Calculated properties

HfZrTa₄ (F-43m, No. 216), neutral antisite hafnium on the zirconium sublattice (HfZr), 24-atom cell, chemical potentials of the pure elements; MACE-MPA-0 (machine-learned potential); defect formation energy: -0.04 eV
Ta₂Ru₅Co (P4/mmm, No. 123), neutral tantalum vacancy (VTa) (next to 4 Co and 8 Ru), 32-atom cell, chemical potentials of the pure elements; DFT-PBEsol; defect formation energy: 4.82 eV
AgCuIn₂Se₂Te₂ (C2, No. 5), neutral interstitial selenium (Seᵢ), 32-atom cell, chemical potentials of the pure elements; optB86b-vdW (remark: doubtful: it includes the strain energy of another functional's geometry); defect formation energy: 1.11 eV
CuAsO₂, neutral copper vacancy (VCu) in a sheet, 32-atom cell, chemical potentials of the pure elements; MACE-MPA-0+D3(BJ) (machine-learned potential); defect formation energy: -0.13 eV